Calculations on Ta on Zr's site in Zr (P63/mmc) with DFT-r2SCAN (remark: not checked against measurements) yield a Ta defect formation energy (reference: elemental bulk Ta) of 0.72 eV. Calculations on Sr interstitial in carbon-doped oxide (SiCOH) with CH3:Si = 2:3 (net charge +2, Fermi energy at midgap, cell average over ground-state sites) with r2SCAN+rVV10 on r2SCAN geometries (remark: not checked against measurements; the glass is a bond-switching model) yield a solution energy with respect to elemental bulk Sr of -1.71 eV and an E_sol vs. isolated Sr atom of -3.69 eV. With DFT-r2SCAN, we obtain for an extra Na atom in organosilicate glass (SiCOH) with one methyl group to each Si (charge +1, Fermi level at mid-gap, mean over cells' lowest sites) (remark: not checked against measurements; the glass is a bond-switching model) a solution energy with respect to elemental bulk Na of -1.15 eV and an E_sol vs. isolated Na atom of -2.22 eV. Calculations on one He atom in vitreous Al2SiO5 (guest in the most stable position of one cell, its centre 2.62 Å from the nearest atom of the empty glass, nearest guest–host pair He–O at 2.64 Å) with rev-vdW-DF2 on r2SCAN+rVV10 geometries (remark: not checked against measurements; a learned potential made the glass) yield an incorporation energy E_inc (free-gas reference, negative means bound) of 0.04 eV. With RPBE on r2SCAN geometries, we obtain for interstitial Li in Ti5Si3 (P63/mcm) (remark: not checked against measurements) a Li defect formation energy (reference: elemental bulk Li) of 1.87 eV. Calculations on a Si dopant on a Ru site in AlRu (Pm-3m) with optB86b-vdW on r2SCAN geometries (remark: not checked against measurements) yield a defect formation energy of dissolved Si, chemical potentials fixed by bulk Si and bulk Ru of 0.71 eV. With DFT-r2SCAN, we obtain for an extra La atom in amorphous silicon oxycarbide with 9% C and no H (charge +1, Fermi level at mid-gap, mean over cells' lowest sites) (remark: not checked against measurements; the glass is a bond-switching model) a solution energy with respect to elemental bulk La of -2.11 eV and an E_sol vs. isolated La atom of -6.04 eV. With RPBE on r2SCAN geometries, we obtain for an Ag dopant on a Ta site in N5Ta4 (I4/m) (rich limits from the elemental reference phases or the onset of spontaneous vacancy formation, neglecting secondary compound phases) (remark: not checked against measurements) a defect formation energy of dissolved Ag, Ta-rich chemical potentials, bulk Ag reference of 4.99 eV and a defect formation energy of dissolved Ag, N-rich chemical potentials, bulk Ag reference of 3.23 eV. With PBEsol on r2SCAN geometries, we obtain for a Rh dopant on a Si site in Si2Ti (Fddd) (remark: not checked against measurements) a defect formation energy of dissolved Rh, chemical potentials fixed by bulk Rh and bulk Si of 1.14 eV. With DFT-r2SCAN, we obtain for substitutional Co in Nb (Im-3m) (remark: not checked against measurements) a Co defect formation energy (reference: elemental bulk Co) of 0.05 eV. With optB86b-vdW on r2SCAN geometries, we obtain for In on Si's site in NiSi (Pnma) (remark: not checked against measurements) a defect formation energy of dissolved In, chemical potentials fixed by bulk In and bulk Si of 1.27 eV. With optB86b-vdW on r2SCAN geometries, we obtain for the Al interstitial in C2SiTi3 (P63/mmc) (remark: not checked against measurements; a lower, disordered structure isn't counted; it pushes an atom of Si off its site) an Al defect formation energy (reference: elemental bulk Al) of 1.62 eV. Calculations on one CO molecule in a-SiCN:H with 21 at.% H (modeled as Si46N32C26H28) (guest in the most stable position of one cell, its centre 2.16 Å from the nearest atom of the empty glass, nearest guest–host pair O–H at 2.48 Å) with rev-vdW-DF2 on r2SCAN+rVV10 geometries (remark: not checked against measurements; the glass is a bond-switching model; bonds of the glass change; for the intact gas, which may also react with the glass; counted from a lower form of the glass) yield an incorporation energy E_inc (free-gas reference, negative means bound) of -0.34 eV. Calculations on a Ge dopant on a Si site in CoSi2 (Fm-3m) (rich limits from the elemental reference phases or the onset of spontaneous vacancy formation, neglecting secondary compound phases) with RPBE on r2SCAN geometries (remark: not checked against measurements) yield a defect formation energy of dissolved Ge, Co-rich chemical potentials, bulk Ge reference of 0.10 eV and a defect formation energy of dissolved Ge, Si-rich chemical potentials, bulk Ge reference of 0.72 eV. Calculations on the B interstitial in W (Im-3m) (ground-state site, B–W coordination number 6, boron uptake from B2H6 with H2 evolution) with DFT-r2SCAN (remark: this method missed its lab check on heats of solution) yield a heat of solution without zero-point correction of 2.36 eV and a ZPE-corrected solution energy of 2.06 eV. With PBEsol on r2SCAN geometries, we obtain for Mg interstitial in a-LaAlO3 (net charge +2, Fermi energy at midgap, cell average over ground-state sites) (remark: not checked against measurements; a learned potential made the glass) a solution energy with respect to elemental bulk Mg of -2.68 eV and an E_sol vs. isolated Mg atom of -4.39 eV. Calculations on Ru on Mo's site in MoSi2 (I4/mmm) with optB86b-vdW on r2SCAN geometries (remark: not checked against measurements; may not be converged with the cell's size) yield a defect formation energy of dissolved Ru, chemical potentials fixed by bulk Ru and bulk Mo of 0.56 eV. Calculations on one Ne atom in borophosphosilicate glass with a 3:2:14 molar ratio of boron to phosphorus to silicon (model composition Si28B6P4O75) (guest in the most stable position of one cell, its centre 2.92 Å from the nearest atom of the empty glass, nearest guest–host pair Ne–O at 2.93 Å) with r2SCAN+rVV10 (remark: not checked against measurements; the glass is a bond-switching model) yield an incorporation energy E_inc (free-gas reference, negative means bound) of -0.15 eV and a ZPE term in the dissolution energy of 0.01 eV. Calculations on the C interstitial in Pd (Fm-3m) (ground-state site, C–Pd coordination number 6, carbon uptake from CH4 with H2 evolution) with PBEsol on rescaled r2SCAN geometries (remark: the same calculation in r2SCAN missed its lab check on heats of solution; run without spin, though r2SCAN would give the crystal moments) yield a heat of solution without zero-point correction of 1.65 eV and a heat of solution with the ZPE correction calculated in r2SCAN of 1.09 eV. Calculations on P bound to the Ti vacancy in AlTi (P4/mmm) (P coordinated by 7 Ti and 5 Al, one Al displaced from its site onto the Ti sublattice, vacancy formation energy included, P from PH3 with H2 as by-product, removed Ti referenced to elemental Ti) with PBEsol on rescaled r2SCAN geometries (remark: not checked against measurements; run without spin, though r2SCAN would give the crystal moments) yield a heat of solution without zero-point correction of -0.72 eV and a heat of solution with the ZPE correction calculated in r2SCAN of -0.92 eV. With optB86b-vdW on r2SCAN geometries, we obtain for a Si dopant on an Al site in AlNi (Pm-3m) (remark: not checked against measurements) a defect formation energy of dissolved Si, chemical potentials fixed by bulk Si and bulk Al of 0.38 eV. With r2SCAN on r2SCAN+rVV10 geometries, we obtain for one H2O molecule in non-crystalline SiC hydrogenated to 42 at.% H (cell formula Si40C44H60) (most favorable site in one cell, center to nearest glass atom 2.52 Å before insertion, shortest contact after insertion 1.72 Å for H–H) (remark: not checked against measurements; the glass is a bond-switching model) an incorporation energy E_inc (free-gas reference, negative means bound) of -0.25 eV. With RPBE on rescaled r2SCAN geometries, we obtain for the P interstitial in Cu (Fm-3m) (preferred site, P chemical potential from P2(g)) (remark: not checked against measurements) a heat of solution without zero-point correction of 1.46 eV and a heat of solution with the ZPE correction calculated in r2SCAN of 1.50 eV. With PBE0-D3(BJ) on r2SCAN+rVV10 geometries, we obtain for one Ne atom in a-SiCN:H with 39 at.% H (modeled as Si36N22C28H54) (guest in the most stable position of one cell, its centre 2.72 Å from the nearest atom of the empty glass, nearest guest–host pair Ne–H at 2.73 Å) (remark: not checked against measurements; the glass is a bond-switching model) an incorporation energy E_inc (free-gas reference, negative means bound) of -0.07 eV.